Calculated properties

ordered Mg$_{0.2}$Hg$_{0.8}$Te [R3m] was studied in r2SCAN+rVV10, where its volumetric mass density equals 7.05 g/cc, its energy relative to the most stable decomposition products equals 5 meV per atom and its cohesive energy equals 2.04 eV per atom.
Within r²SCAN, SnCoZr [P$\bar{6}$2m] is found to have a volumetric mass density of 8.44 g/cc, an energy relative to the most stable decomposition products of 20 meV per atom, a cohesive energy of 5.00 eV per atom and a D(E$_{F}$) of 0.22 per eV per atom.